First-principles data

Crystal; System; Theory; Remark; ⁶⁷Zn quadrupolar coupling constant C_Q [MHz]; Asymmetry η_Q of the quadrupole coupling tensor
low-density non-crystalline InGaZnO4 (mass density 5.53 g/cm³); "Zn atom (with a share of the trapped electrons; neighbours O at 1.96 and 2.01 Å; nearest metal Ga at 2.51 Å; 1.53 Å from the defect) at an O vacancy (charge 0; the missing O was bonded to 1 In, 2 Ga and 1 Zn; nearest metals Zn at 1.5 Å, Ga at 1.7 Å, Ga at 2.3 Å, In at 2.4 Å and Ga at 3.7 Å)"; HSE06 on r²SCAN geometries; "such values missed their lab check; a learned potential made the glass"; 34.9; 0.39